| Crystal | Symmetry | Functional | SrGaF5–BaGaF5 mixing energy (C2/c endmembers as reference) [meV atom⁻¹] |
|---|---|---|---|
| ordered Ba0.5Sr0.5GaF5 | C2 | r2SCAN | 2.958 |